Calculated properties

Crystal	Case	Functional	Remark	Result
reaction Ir(C2H4)2(acac)* → Ir(C2H4)(acac)* + C2H4* on Ir(211)	acac: acetylacetonate	harmonic transition-state theory on RPBE//rev-vdW-DF2	it probably has a faster way to split; DFT didn't follow the whole path	log10 of the forward rate constant in s⁻¹ (200 °C) 13.0; log10 of the forward rate constant in s⁻¹ (300 °C) 13.1; log10 of the forward rate constant in s⁻¹ (400 °C) 13.1; log10 of the backward rate constant in s⁻¹ (300 °C, per site at unit coverages) -11.2; log10 of the reaction probability per collision from the gas (300 °C) -2.8
the reaction C2H4* → CH2CH* + H* on Si-terminated CoSi2(111)	-	harmonic transition-state theory on r2SCAN+rVV10//rev-vdW-DF2	the same calculation in rev-vdW-DF2 missed its lab check on barriers	log10 of the forward rate constant in s⁻¹ (200 °C) 4.3; log10 of the forward rate constant in s⁻¹ (300 °C) 5.8; log10 of the forward rate constant in s⁻¹ (400 °C) 6.8; log10 of the backward rate constant in s⁻¹ (300 °C, per site at unit coverages) 2.6; log10 of the reaction probability per collision from the gas (300 °C) -2.1
dissociation of adsorbed CH₃CCH into adsorbed CH₂CCH and H on the Al/Ir-terminated IrAl(110) surface	-	harmonic transition-state theory on RPBE//rev-vdW-DF2	-	log10 of the forward rate constant in s⁻¹ (200 °C) 1.0; log10 of the forward rate constant in s⁻¹ (300 °C) 3.1; log10 of the forward rate constant in s⁻¹ (400 °C) 4.5; log10 of the backward rate constant in s⁻¹ (300 °C, per site at unit coverages) 3.3; log10 of the reaction probability per collision from the gas (300 °C) -0.1
Mo(110) surface step *Mo(acac)2 → *Mo(CH₃C(O)CC(CH₃)O)(acac) + *H	acac: acetylacetonate	harmonic transition-state theory on rev-vdW-DF2	this method missed its lab check on barriers	log10 of the forward rate constant in s⁻¹ (200 °C) 1.7; log10 of the forward rate constant in s⁻¹ (300 °C) 3.7; log10 of the forward rate constant in s⁻¹ (400 °C) 5.2; log10 of the backward rate constant in s⁻¹ (300 °C, per site at unit coverages) -1.7
reaction Cu(iPr-amd)* + O* → Cu* + CH3CH(CH3)NC(CH3)(O)NCH(CH3)CH3* on Cu(111)	iPr-amd: N,N'-diisopropylacetamidinate	harmonic transition-state theory on RPBE//rev-vdW-DF2	-	log10 of the forward rate constant in s⁻¹ (200 °C, per site at unit coverages) -11.6; log10 of the forward rate constant in s⁻¹ (300 °C, per site at unit coverages) -7.4; log10 of the forward rate constant in s⁻¹ (400 °C, per site at unit coverages) -4.6; log10 of the backward rate constant in s⁻¹ (300 °C, per site at unit coverages) 10.4
RuO(OH)* → RuO₂* + H* on the Al-terminated RuAl(100) surface	-	harmonic transition-state theory on r2SCAN+rVV10//rev-vdW-DF2	the same calculation in rev-vdW-DF2 missed its lab check on barriers	log10 of the forward rate constant in s⁻¹ (200 °C) 3.5; log10 of the forward rate constant in s⁻¹ (300 °C) 5.1; log10 of the forward rate constant in s⁻¹ (400 °C) 6.3; log10 of the backward rate constant in s⁻¹ (300 °C, per site at unit coverages) 5.9
CCHCHCHCCHC(ads) → CCHCCHCHCC(ads) + H(ads) on the Ru(101̄1) surface	-	harmonic transition-state theory on RPBE//rev-vdW-DF2	-	log10 of the forward rate constant in s⁻¹ (200 °C) 4.3; log10 of the forward rate constant in s⁻¹ (300 °C) 5.9; log10 of the forward rate constant in s⁻¹ (400 °C) 7.0; log10 of the backward rate constant in s⁻¹ (300 °C, per site at unit coverages) 5.9
reaction of Sc(CH₃CH(CH₂)CH₃)Cl₂* with H* to form ScCl₂* and CH₃CH(CH₃)CH₃* on Al/Sc-terminated Al₃Sc(111)	-	harmonic transition-state theory on optB88-vdW//rev-vdW-DF2	the same calculation in rev-vdW-DF2 missed its lab check on barriers; the saddle is only one stage's, and another may be higher; DFT didn't follow the whole path	log10 of the forward rate constant in s⁻¹ (200 °C, per site at unit coverages) 4.8; log10 of the forward rate constant in s⁻¹ (300 °C, per site at unit coverages) 6.2; log10 of the forward rate constant in s⁻¹ (400 °C, per site at unit coverages) 7.3; log10 of the backward rate constant in s⁻¹ (300 °C, per site at unit coverages) 6.2
reaction SiIN(CH3)2* → N(CH3)2* + SiI* on Si/Ti-terminated C54-TiSi2(131) (axes a < b < c)	-	harmonic transition-state theory on r2SCAN+rVV10//rev-vdW-DF2	the same calculation in rev-vdW-DF2 missed its lab check on barriers; a bond is so stretched that an adsorbate may be little more than its pieces; the barrier may be far too high, as the path may not begin at the reactant's lowest pose	log10 of the forward rate constant in s⁻¹ (200 °C) -7.6; log10 of the forward rate constant in s⁻¹ (300 °C) -3.8; log10 of the forward rate constant in s⁻¹ (400 °C) -1.1
*MoO₂Cl → *MoOCl + *O on t-MoSi₂(112) (tetragonal phase, Si-terminated)	-	harmonic transition-state theory on r2SCAN+rVV10//rev-vdW-DF2	the same calculation in rev-vdW-DF2 missed its lab check on barriers; the surface itself rearranges; the saddle has no imaginary mode on a rigid slab	log10 of the forward rate constant in s⁻¹ (200 °C) 1.4; log10 of the forward rate constant in s⁻¹ (300 °C) 3.4; log10 of the forward rate constant in s⁻¹ (400 °C) 4.7
reaction Rh(Me-amd)* → Rh* + Me-amd* on Rh(111)	Me-amd: N,N'-dimethylacetamidinate	harmonic transition-state theory on r2SCAN+rVV10//rev-vdW-DF2	the same calculation in rev-vdW-DF2 missed its lab check on barriers; the saddle has no imaginary mode on a rigid slab; the slab's lower magnetic state isn't used	log10 of the forward rate constant in s⁻¹ (200 °C) 11.4; log10 of the forward rate constant in s⁻¹ (300 °C) 11.7; log10 of the forward rate constant in s⁻¹ (400 °C) 11.9; log10 of the backward rate constant in s⁻¹ (300 °C, per site at unit coverages) 11.7
Al–ligand bond breaking on Al-terminated Al₃Ta(110) (Al(N(CH₃)₂)(CH₃O)* → Al(N(CH₃)₂)* + CH₃O*)	-	harmonic transition-state theory on r2SCAN+rVV10//rev-vdW-DF2	the same calculation in rev-vdW-DF2 missed its lab check on barriers	log10 of the forward rate constant in s⁻¹ (200 °C) 4.8; log10 of the forward rate constant in s⁻¹ (300 °C) 6.1; log10 of the forward rate constant in s⁻¹ (400 °C) 7.0; log10 of the backward rate constant in s⁻¹ (300 °C, per site at unit coverages) 11.5
elementary step Ni(cyclo[CCHCHCHCH])(CH₂CHCH₂)* → Ni(CH₂CHCH₂)* + cyclo[CCHCHCHCH]* over NiSi₂(111) with Si termination	-	harmonic transition-state theory on RPBE//rev-vdW-DF2	the barrier may be far too high, as the path may not begin at the reactant's lowest pose	log10 of the forward rate constant in s⁻¹ (200 °C) 10.7; log10 of the forward rate constant in s⁻¹ (300 °C) 11.3; log10 of the forward rate constant in s⁻¹ (400 °C) 11.8; log10 of the backward rate constant in s⁻¹ (300 °C, per site at unit coverages) 4.5
CHCHCHCC* → C₂H₂* + CHCC* on Si-terminated NbSi₂(101̄2)	-	harmonic transition-state theory on r2SCAN+rVV10//rev-vdW-DF2	the same calculation in rev-vdW-DF2 missed its lab check on barriers; the barrier may be far too high, as the path may not begin at the reactant's lowest pose	log10 of the forward rate constant in s⁻¹ (200 °C) -4.7; log10 of the forward rate constant in s⁻¹ (300 °C) -1.5; log10 of the forward rate constant in s⁻¹ (400 °C) 0.8
dissociation of adsorbed CNH into adsorbed CN and H on the Al/Rh-terminated RhAl(110) surface	-	harmonic transition-state theory on optB88-vdW//rev-vdW-DF2	the same calculation in rev-vdW-DF2 missed its lab check on barriers	log10 of the forward rate constant in s⁻¹ (200 °C) 3.6; log10 of the forward rate constant in s⁻¹ (300 °C) 5.2; log10 of the forward rate constant in s⁻¹ (400 °C) 6.3; log10 of the backward rate constant in s⁻¹ (300 °C, per site at unit coverages) 4.5
reaction MoCpN* → MoN* + (Cp)* on Mo/N-terminated β-Mo2N(001)	-	harmonic transition-state theory on optB88-vdW//rev-vdW-DF2	the same calculation in rev-vdW-DF2 missed its lab check on barriers; DFT didn't follow the whole path	log10 of the forward rate constant in s⁻¹ (200 °C) 3.5; log10 of the forward rate constant in s⁻¹ (300 °C) 5.0; log10 of the forward rate constant in s⁻¹ (400 °C) 6.1; log10 of the backward rate constant in s⁻¹ (300 °C, per site at unit coverages) 10.7